{"compound": "BaIn4Sb2", "space_group": "C2/m", "system": "neutral In vacancy (6-fold site), 28-atom cell, from the pure elements", "method": "hybrid DFT (HSE06)", "remark": "doubtful: it includes the strain energy of another functional's geometry", "energy of formation [eV]": 0.42}
{"compound": "cubic IrPTe", "space_group": "#198", "system": "neutral iridium vacancy (V_Ir), 24-atom cell, from the pure elements", "method": "LAK", "remark": "doubtful: it includes the strain energy of another functional's geometry", "energy of formation [eV]": 4.64}
{"compound": "monoclinic Bi2MnNiO6", "space_group": "#14", "system": "neutral fluorine in an interstitial position (F_i), 40-atom cell, from the pure elements", "method": "DFT (PBEsol)", "energy of formation [eV]": 0.46}
{"compound": "tetragonal Pd9Cu2Bi", "space_group": "#123", "system": "neutral palladium vacancy (V_Pd) (site 3 of 4), 24-atom cell, from the pure elements", "method": "DFT (r2SCAN)", "energy of formation [eV]": 1.15}
{"compound": "Ni4Zn", "space_group": "R-3m", "system": "neutral Zn vacancy, 35-atom cell, Ni-rich", "method": "DFT (PBEsol)", "energy of formation [eV]": 0.69}
{"compound": "tetragonal Ag2CuSiS4", "space_group": "#82", "system": "neutral antisite copper on the silicon sublattice (Cu_Si), 32-atom cell, from the pure elements", "method": "PET-OMAD-S (machine-learned potential)", "energy of formation [eV]": 2.41}
{"compound": "monoclinic YNi11Si", "space_group": "#12", "system": "neutral antisite yttrium on the nickel sublattice (Y_Ni) (next to 12 Ni, 1 Si and 1 Y), 26-atom cell, from the pure elements", "method": "r²SCAN+rVV10", "remark": "doubtful: it includes the strain energy of another functional's geometry", "energy of formation [eV]": -0.60}
{"compound": "trigonal Na3Ba3SbBi2", "space_group": "#157", "system": "neutral bismuth self-interstitial (Bi_i), 27-atom cell, from the pure elements", "method": "DFT (r2SCAN)", "energy of formation [eV]": 1.53}
{"compound": "tetragonal MnPt14Pd", "space_group": "#123", "system": "neutral platinum vacancy (V_Pt) (site 3 of 5), 32-atom cell, from the pure elements", "method": "hybrid DFT (HSE06)", "remark": "doubtful: it includes the strain energy of another functional's geometry", "energy of formation [eV]": 1.28}
{"compound": "Ti5VC3", "space_group": "Cmmm", "system": "neutral V vacancy, 36-atom cell, from the pure elements", "method": "r²SCAN+D3(BJ)-ATM", "energy of formation [eV]": 4.93}
{"compound": "cubic NaTi2O4", "space_group": "#227", "system": "neutral nitrogen in an interstitial position (N_i), 28-atom cell, from the pure elements", "method": "BEEF-vdW", "remark": "doubtful: it includes the strain energy of another functional's geometry", "energy of formation [eV]": 3.04}
{"compound": "MgHg3Zn2S6", "space_group": "Cm", "system": "neutral S vacancy (next to 3 Hg and 1 Zn), 36-atom cell, from the pure elements", "method": "N12", "remark": "doubtful: it includes the strain energy of another functional's geometry", "energy of formation [eV]": 1.55}
{"compound": "tetragonal CaNbPd6", "space_group": "#123", "system": "neutral palladium vacancy (V_Pd) (next to 2 Ca, 2 Nb and 8 Pd), 32-atom cell, from the pure elements", "method": "hybrid DFT (HSE06)", "remark": "doubtful: it includes the strain energy of another functional's geometry", "energy of formation [eV]": 2.09}
{"compound": "NbVW", "space_group": "Imma", "system": "neutral V vacancy, 36-atom cell, from the pure elements", "method": "hybrid DFT (HSE06)", "remark": "doubtful: it includes the strain energy of another functional's geometry", "energy of formation [eV]": 4.08}
{"compound": "monoclinic La2PtSi2", "space_group": "#12", "system": "neutral hydrogen in an interstitial position (H_i), 30-atom cell, from the pure elements", "method": "PET-OMat-S (machine-learned potential)", "energy of formation [eV]": -0.66}
{"compound": "tetragonal HfZrNb2Sn2", "space_group": "#107", "system": "neutral antisite niobium on the tin sublattice (Nb_Sn) (next to 1 Hf, 4 Nb and 4 Zr), 30-atom cell, from the pure elements", "method": "hybrid DFT (HSE06)", "remark": "doubtful: it includes the strain energy of another functional's geometry", "energy of formation [eV]": 3.25}
{"compound": "Hf4ZrSSe9", "space_group": "P3m1", "system": "neutral Hf vacancy (site 1 of 4), 45-atom cell, from the pure elements", "method": "r²SCAN+D3(BJ)", "energy of formation [eV]": 8.19}
{"compound": "Sc10Ga3Bi3", "space_group": "P-62m", "system": "neutral Sc interstitial, 32-atom cell, from the pure elements", "method": "DFT (PBEsol)", "energy of formation [eV]": 1.89}
{"compound": "triclinic InAl5As6", "space_group": "#1", "system": "neutral aluminum vacancy (V_Al) (site 3 of 3), 36-atom cell, from the pure elements", "method": "DFT (r2SCAN)", "energy of formation [eV]": 4.63}
{"compound": "orthorhombic AcBr2I", "space_group": "#63", "system": "neutral antisite bromine on the iodine sublattice (Br_I), 24-atom cell, from the pure elements", "method": "SCAN", "remark": "doubtful: it includes the strain energy of another functional's geometry", "energy of formation [eV]": -0.56}
{"compound": "VSnS3Te", "space_group": "P3m1", "system": "neutral S vacancy (site 1 of 3), 24-atom cell, from the pure elements", "method": "DFT (r2SCAN)", "remark": "doubtful: it includes the strain energy of another functional's geometry", "energy of formation [eV]": 2.67}
{"compound": "Hf3WAl8", "space_group": "Cm", "system": "neutral Hf-on-Al antisite (site 1 of 4), 36-atom cell, from the pure elements", "method": "SOGGA", "remark": "doubtful: it includes the strain energy of another functional's geometry", "energy of formation [eV]": 1.07}
{"compound": "trigonal Sr2AuIn6", "space_group": "#147", "system": "neutral strontium vacancy (V_Sr), 27-atom cell, from the pure elements", "method": "WC", "remark": "doubtful: it includes the strain energy of another functional's geometry", "energy of formation [eV]": 2.58}
{"compound": "tetragonal Pd7SnSb2", "space_group": "#139", "system": "neutral palladium self-interstitial (Pd_i), 30-atom cell, from the pure elements", "method": "SOGGA", "remark": "doubtful: it includes the strain energy of another functional's geometry", "energy of formation [eV]": -0.72}